DFT results

With r²SCAN, we obtain for Pb on Nb's site at the coherent twin boundary on (112) in Nb (Im-3m) (after sliding sideways from the ideal structure) a Bader charge of Pb at the site nearest the fault plane of -0.96 e, a shortest interatomic distance from Pb at the site adjacent to the fault plane (closest site) of 2.925 Å, a Q_Bader(Pb), far from the fault of -0.97 e, a distance between Pb and its closest neighboring atom, far from the fault of 2.966 Å and a V_rel (far from the fault) of 5.3 Å3. With optB88-vdW//rev-vdW-DF2, we obtain for the reaction CH2C(CH2)CH2O* → CH2C(CH2)CHO* + H* on Ru(10-11) (remark: the same calculation in rev-vdW-DF2 missed its lab check; the saddle is mainly another motion than the bond's breaking) an activation energy from the adsorbed reactant of 0.44 eV.